bare Cu(100), reaction N2H4 → NH2* + NH2* (dissociative adsorption), 1.01 nm² cell; r2SCAN+rVV10 (remark: this method missed its lab check on barriers); activation energy from the adsorbed state: 0.86 eV; apparent activation energy (TS relative to the separated reactants): -0.36 eV; ΔE‡_rev: 2.45 eV
titanium-doped P6₃mc ZnO with 1.39% substitution on the zinc sublattice (5.9×10²⁰ dopant atoms/cm³), periodically doped with neutral impurities, r2SCAN cell parameters from before doping, excluding SOC; LAK on r2SCAN geometries (remark: the same calculation in HSE06 missed its lab check; the Fermi level is uncertain); Fermi energy referenced to the VBM: 2.615 eV; upward shift of the absorption onset energy: 1.290 eV
ordered AlSb₀.₁₂₅As₀.₈₇₅ in F4̄3m, cubic, zirconium substitutional on aluminum, ordered-alloy host, Wyckoff position 16e, coordinated by 4 As atoms (mean bond length 2.48 Å); DD-RSH-CAM (remark: this method missed its lab check on levels); ZPL for capture of a valence-band hole (initial charge state 0): 1.16 eV; relaxation energy E_rel (hole capture, initial charge 0): 0.12 eV; ⟨ħω⟩ (h⁺ capture, initial q = 0): 38 meV; S (Huang–Rhys, lower bound) for h⁺ capture at q = 0: 3.1; classical NMP hole-capture barrier (initial charge state 0): 2.32 eV; peak emission energy Eem for hole capture at charge 0 (if radiative): 1.05 eV
a-Ga-Zn-O (cation ratio Ga:Zn = 1:5), Ga atom (bonded to 4 O and 1 H; to 5 O without the defect; 1.83 Å from the defect) at an O vacancy holding one H (charge -1; as H on metal; the missing O was bonded to 1 Ga and 3 Zn; nearest metals Zn at 1.6 Å, Zn at 2.2 Å, Zn at 2.2 Å, Ga at 2.3 Å and Zn at 3.3 Å); HSE06 on r2SCAN geometries (remark: such values missed their lab check; a learned potential made the glass; it may ionize in a larger cell; metals trap two of the electrons, and in HSE06 such forms are almost never as stable as charge +1); ⁷¹Ga QCC (C_Q): -16.6 MHz
non-crystalline In–Ga–Zn oxide with [In]:[Ga]:[Zn] = 3:2:1, Ga atom (bonded to 4 O at 1.83 to 1.92 Å), quenched, defect-free, sample ID 5; r2SCAN with semicore states (remark: such values missed their lab check; a learned potential made the glass); ⁷¹Ga QCC (C_Q): 18.2 MHz
aqueous cleavage of the Si-Si bond of Si(OH)3-SiH2PH2 (a cluster model of phosphorus-doped silicon) by water, pure water, 3 explicit water molecules added, via the associative pathway; ωB97M-V/C-PCM//B3LYP-D4 (remark: this method missed its lab check); free energy of activation ΔG_act (25 °C, max. rise from reactants or any prior minimum): 99.9 kJ mol⁻¹; per-bond log10 TST rate (rate in s⁻¹) in water alone at T = 25 °C: -4.7
aqueous-phase attack of the HF₂⁻ ion that cleaves the Si–N bond of Si(OH)₃-NH₂ (a cluster representing silicon nitride), with 4 extra explicit water molecules and 1 M etchant, via an associative route; r2SCAN-D4/SMD//B3LYP-D4 (remark: this method missed its lab check); Gibbs energy change ΔG for forming the prereaction complex from the separated reactants at 25 °C: -10.7 kJ mol⁻¹; ΔG of TS1 for Si-F bond formation at 25 °C with respect to the separate reactants: 10.5 kJ mol⁻¹; free energy ΔG of the reaction intermediate referenced to infinitely separated reactants (adduct, 25 °C): -40.8 kJ mol⁻¹; free energy of the second transition state (Si–N bond breaking) relative to the isolated reactants at 25 °C: -23.7 kJ mol⁻¹; ΔG(separated reactants → product complex) at 25 °C: -50.2 kJ mol⁻¹
non-crystalline In–Ga–Zn oxide with [In]:[Ga]:[Zn] = 1:3:2, O atom (bonded to 1 In, 1 Ga and 2 Zn; 3.05 Å from the defect) at an O vacancy (charge +2; the missing O was bonded to 1 In, 2 Ga and 1 Zn; nearest metals In at 2.0 Å, Ga at 2.3 Å, Zn at 2.4 Å, Ga at 2.4 Å and In at 2.7 Å); r²SCAN (remark: such values missed their lab check; a learned potential made the glass; includes a lasting rearrangement of the glass); nuclear quadrupole coupling constant C_Q of ¹⁷O: 3.05 MHz; η (EFG): 0.41
rutile (TiO₂), chromium substitutional on titanium, charge 0, spin 1, about C2 symmetry, nucleus: Ti with 6 O at 1.85 to 2.09 Å, 3.55 Å from the atom with the most spin, mean of 2 alike; PBEsol on HSE06 geometries; N↑ − N↓ in the atom's Voronoi cell: 0.014 electrons
Bi(C₂H₆O₇P₂)(H₂O)₆+ = Bi(C₂H₅O₇P₂)(H₂O)₄ + 2 H₂O + H+ (aqueous), ligand, in any protonation state: 1-hydroxyethane-1,1-diphosphonate; ωB97M-V/SMD//B3LYP-D4 with 12 explicit outer waters (remark: this method missed its lab check; the method's mean absolute error on like measurements is 1.6 log units); negative base-10 logarithm of the acid dissociation constant at 25 °C: 2.3; standard Gibbs energy of reaction (ΔrG°) at 25 °C: 13.4 kJ mol⁻¹
SiH3SiH2SiH2 adsorbed on Co/Si-terminated CoSi(100) precovered with 0.6 iPr-dad per nm², 1.56 nm² cell, iPr-dad: 1,4-diisopropyl-1,4-diazabutadiene; RPBE//rev-vdW-DF2 (remark: the same calculation in rev-vdW-DF2 missed its lab check on clean surfaces; an adsorbed state may be short-lived); E_form using SiH₄ gas and H₂ gas as references: -1.80 eV
ClF₃ adsorbed on freestanding monolayer h-BN, 0.74 intact molecules per nm²; HSE06-D3//r2SCAN+rVV10 (remark: not checked against measurements); adsorption energy, defined as E(adsorbate/surface) − E(surface) − E(free adsorbate): -0.23 eV
surface step Rh(COD)* + O* → Rh* + cyclo[CH(O)CH₂CH₂CHCHCH₂CH₂CH]* on Rh(100), cod: 1,5-cyclooctadiene; rev-vdW-DF2 (remark: the saddle is only one stage's, and another may be higher; DFT didn't follow the whole path); r(Rh···C) of the scissile bond in the transition structure: 2.05 Å; C···O distance in the TS geometry (bond making): 2.04 Å; magnitude of the imaginary frequency at the transition state in the rigid-slab approximation: 332 cm^-1; transition-state net Bader charge of the adsorbate: -0.58 e; ΔZPE‡ (forward): -0.08 eV
wurtzite GaN in P63mc, Ca on Ga's site next to interstitial H, charge +1, spin 1/2, about C1 symmetry, nucleus: N with 4 Ga at 1.92 to 1.96 Å, 2.92 Å from the atom with the most spin; r2SCAN on HSE06 geometries; ¹⁴N NQCC: 0.36 MHz; N↑ − N↓ in the atom's Voronoi cell: 0.072 electrons
RhCl(CO)₂ + HBr → RhBr(CO)₂ + HCl (gas-phase protonolysis); collision-limit rate theory on PW6B95-D3(BJ)//ωB97X-D3(BJ) (remark: the same calculation in ωB97M-V missed its lab check on rates; no saddle was found, and the real rate may be far lower); decadic logarithm of an upper limit on the reaction rate constant in cm³ per molecule per second at 100 °C in the high-pressure limit: -9.5; decadic logarithm of an upper limit on the reaction rate constant in cm³ per molecule per second at 200 °C in the high-pressure limit: -9.5; decadic logarithm of an upper limit on the reaction rate constant in cm³ per molecule per second at 300 °C in the high-pressure limit: -9.4; decadic logarithm of an upper limit on the reaction rate constant in cm³ per molecule per second at 400 °C in the high-pressure limit: -9.4
MoCl₅ on hydroxylated monoclinic HfO₂(001) with 7.6 bridging OH per nm², 0.95 intact molecules per nm²; r2SCAN+rVV10 (remark: not checked against measurements; at best metastable, as a reacted form is lower in r2SCAN+rVV10); adsorption energy, defined as E(adsorbate/surface) − E(surface) − E(free adsorbate): -2.14 eV